Simulation summary

1. (100) TaMo2Si6 surface (space group C2/m, No. 12), 11.8 Å thin film: BEEF-vdW (remark: doubtful: it includes the strain energy of another functional's geometry) surface energy 2.50 J m⁻²
2. (101) W2Mo5 surface (space group I4/mmm, No. 139), 9.3 Å thin film: r²SCAN surface energy 3.67 J m⁻²
3. (001) HfGaAl surface (space group P4/nmm, No. 129), 20.9 Å thin film: optB88-vdW (remark: doubtful: it includes the strain energy of another functional's geometry) surface energy 1.54 J m⁻²
4. (100) Mo2Rh2Pt5 surface (space group C2/m, No. 12), 4.1 Å thin film: PET-OMat-S (machine-learned potential) surface energy 2.15 J m⁻²
5. (110) TaNbCrRu surface (space group P4mm, No. 99), 8.7 Å thin film: HSE06 (remark: doubtful: it includes the strain energy of another functional's geometry) surface energy 3.21 J m⁻²
6. (10-10) V2Fe surface (space group P-3m1, No. 164), 14.0 Å thin film: PBEsol surface energy 3.34 J m⁻²
7. (001) SnS surface (space group P4/nmm, No. 129), 11.5 Å thin film: LDA (remark: doubtful: it includes the strain energy of another functional's geometry) surface energy 0.32 J m⁻²
8. (101) ZrV2Ga4 surface (space group I4/mmm, No. 139), 12.0 Å thin film: LDA (remark: doubtful: it includes the strain energy of another functional's geometry) surface energy 1.86 J m⁻²
9. (100) Ru2NiCuAl4 surface (space group I4mm, No. 107), 8.0 Å thin film: HSE06 (remark: doubtful: it includes the strain energy of another functional's geometry) surface energy 2.12 J m⁻²
10. (110) Bi2Ge2O7 surface (space group C2/m, No. 12), 11.3 Å thin film: MACE-MPA-0 (machine-learned potential) surface energy 0.49 J m⁻²
11. (010) Ca2ScBiO6 surface (space group P2_1/c, No. 14), 11.5 Å thin film: HSE06 surface energy 1.25 J m⁻²
12. (001) CrAl12 surface (space group Im-3, No. 204), 11.2 Å thin film: r²SCAN (remark: doubtful: a missing or small moment may come from starting with too little spin, or none) surface energy 1.27 J m⁻²
13. Ta2NbW3 (space group Cmmm), (010) surface, 13.6 Å film: r²SCAN+D3(BJ) (remark: doubtful: it includes the strain energy of another functional's geometry) surface energy 3.49 J m⁻²
14. (10-11) Hf2CN4 surface (space group P-3m1, No. 164), 8.5 Å thin film: r²SCAN surface energy 1.01 J m⁻²
15. BaPdIn (space group C2/m), (010) surface, 7.1 Å film: r²SCAN surface energy 0.78 J m⁻²
16. (0001) D019 Co3Pt surface (space group P6_3/mmc, No. 194), 8.2 Å thin film: HSEsol (remark: doubtful: it includes the strain energy of another functional's geometry) surface energy 1.51 J m⁻²